Simulation summary

Within r2SCAN, an Y–Cl defect pair (Y(Zr)–Cl(O)) in monoclinic ZrO₂ (charge 0, on the O site with 3 Zr at 2.05 to 2.16 Å, atom: Zr with 6 O at 2.05 to 2.28 Å and 1 Cl at 2.44 Å, 2.4 Å from the defect) is found to have a ground-state q_Bader(Zr) of 2.60 e and a change in Zr Bader charge relative to the perfect crystal of -0.06 e.
A Be–Be defect pair (Be(B)–Be(B)) in zinc-blende BN (lowest-energy configuration for each charge state) was studied in HSEsol (remark: the spin is unsure; not checked against measurements), where its lowest principal elastic dipole moment at charge 0 (positive sign: defect expands the lattice) equals 2.8 eV, its median of the three elastic dipole tensor eigenvalues for the defect with charge 0 (positive when the crystal tends to expand) equals 18.3 eV and its highest principal component of the elastic dipole tensor, P_max (charge state 0, positive for expansion of the host) equals 19.1 eV.
The recoil ejection of O from the surface of fluorinated bixbyite In2O3(111), with 3.4 bridging F per nm² (kick 50° from the outward normal at a random open azimuth to the O atom, which has 3 O-In bonds to the surface and lies 0.63 Å below the highest atom, 1.78 nm² cell at 0 K) was studied in r2SCAN molecular dynamics (remark: not checked against measurements; it probably has to squeeze past another atom; from the kinematics of one elastic head-on hit from behind, so not a sputtering threshold), where its minimum He ion energy needed to transfer the threshold recoil energy equals 11.4 eV, its minimum Ne ion energy needed to transfer the threshold recoil energy equals 7.37 eV, its minimum Ar ion energy needed to transfer the threshold recoil energy equals 8.90 eV, its minimum Kr ion energy needed to transfer the threshold recoil energy equals 13.5 eV, its minimum Xe ion energy needed to transfer the threshold recoil energy equals 18.8 eV and its threshold incident electron energy Eth for knock-on ejection equals 50.5 keV.
Within HSE06 on r2SCAN geometries, Ga₂O₃ (space group R3̄c) (corundum structure, (0001)[21̄1̄0] shear, all other stress components relaxed) (remark: on a coarse k-mesh that may miss the band edges) is found to have a band gap at the r2SCAN maximum stress of 4.23 eV.
Within RPBE//rev-vdW-DF2, Ni(CH₂CHCH₂)₂(ads) → Ni(CH₂CHCH₂)(CH₂CCH₂)(ads) + H(ads) on Ni-terminated δ-Ni₂Si(100) (axes b < a < c), I-precovered at 4.8 nm⁻² (surface cell area 1.05 nm²) (remark: the barrier may be too high, as the path starts above the reactants' lowest state; the layer rearranges into a higher form than its reference, and a lower one may exist) is found to have an ETS relative to the gas-phase reactant of 3.21 eV.
A N–Hf defect pair (N(O)–Hf(Y)) in C-type Y₂O₃ (charge -1, spin 1/2, on the Y site with 6 O at a mean 2.28 Å, about C1 symmetry, nucleus: N with 1 Hf at 2.03 Å and 3 Y at 2.31 to 2.34 Å, part of the defect, 5.4 Å from the atom with the most spin) was studied in DD-PBE0 on HSE06 geometries, where its ¹⁴N isotropic hyperfine coupling constant equals 0.15 MHz, its dipolar hyperfine coupling T of ¹⁴N (A∥ = A_iso + 2T) equals 0.03 MHz and its net unpaired spin inside the atomic Voronoi polyhedron equals 0.000 electrons.
An ordered alloy with C substituting for 1 of 16 Ge atoms in Ge (space group Fd3̄m) (Ge₁₅C (F4̄3m), uncharged cell, stretched in the [111] direction with all other strains free to relax) was studied in r2SCAN, where its Ge-C bond length (most elongated bond of this type) under a tensile strain of 0% equals 2.169 Å, its Ge-C bond length (most elongated bond of this type) under a tensile strain of 1% equals 2.189 Å, its Ge-C bond length (most elongated bond of this type) under a tensile strain of 2.5% equals 2.220 Å, its Ge-C bond length (most elongated bond of this type) under a tensile strain of 5% equals 2.280 Å, its Ge-C bond length (most elongated bond of this type) under a tensile strain of 7.5% equals 2.384 Å and its Ge-C bond length (most elongated bond of this type) under a tensile strain of 10% equals 2.620 Å.
An O atom (bonded to 1 Ga and 3 Zn; 3.96 Å from the defect) at an O vacancy (charge +2; the missing O was bonded to 1 In, 1 Ga and 2 Zn; nearest metals Ga at 2.2 Å, Zn at 2.2 Å, Zn at 2.3 Å, In at 2.5 Å and Zn at 2.9 Å) in amorphous multicomponent oxide with In, Ga and Zn cations in a mole ratio of 1:3:6 was studied in r2SCAN (remark: not checked against measurements; a learned potential made the glass; without the cell's charged background, about 0.2 eV higher per unit of positive charge; with the core hole its sign may differ), where its O 1s binding energy shift in the initial-state approximation, relative to the O mean in the pristine film equals 0.19 eV and its O 1s binding energy shift without final-state effects, relative to the same atom in the absence of the defect equals 0.31 eV.
Within HSE06, a Cu–Sn defect pair (Cuᵢ–Sn(Si)) in α-quartz SiO₂ (charge +2, spin 1/2, about C1 symmetry, nucleus: Si with 4 O at 1.57 to 1.68 Å, 2.75 Å from the atom with the most spin) (remark: the isotropic part lacks core polarization) is found to have a ²⁹Si principal hyperfine coupling constant (smallest in magnitude) of 2.27 MHz, a ²⁹Si A-tensor principal component of second-largest magnitude of 3.47 MHz and a largest-magnitude principal component of A(²⁹Si) of 4.21 MHz.
Vacancy-assisted Os migration in WC (space group P6̄m2) (C sublattice, paired with V_C, rich limits at the elemental references or the onset of spontaneous vacancy formation, other compounds not considered) was studied in r2SCAN (remark: this method missed its lab check; an upper bound; diffusion in real samples may be far faster), where its Ea for diffusion, equilibrium cv, W-rich equals 4.77 eV and its Ea for diffusion, equilibrium cv, C-rich equals 5.23 eV.
Within RPBE ΔSCF on r2SCAN+rVV10 geometries, a C atom (bonded to 2 H, C and Zn, and to Ta of the surface; one of 2 alike) of intact adsorbed ZnEt2 on distorted cubic TaN(100) without adsorbates (areal coverage of 0.65 per square nanometer) (remark: its lab check passed, but had no case like this; the thin slab distorts; the surface is metastable, as it has a lower form; the slab is probably too thin, so it may be 0.4 eV off) is found to have a C 1s core-level binding energy (CLBE, Fermi-level reference, aligned to one measured peak) of 284.73 eV.
Within PBE0-D3(BJ)//ωB97X-D3(BJ), Nb(CH₃)₃Cl₂ + Zn(C₂H₅)₂ → Nb(C₂H₅)(CH₃)₃Cl + Zn(C₂H₅)Cl (gas-phase ligand exchange) (remark: not checked against measurements; DFT didn't confirm the whole path; a lower saddle may exist; part of the path wasn't followed, so the barrier may be higher) is found to have an enthalpy of the singlet transition state relative to the separated reactants at 298 K of 17.9 kJ mol⁻¹.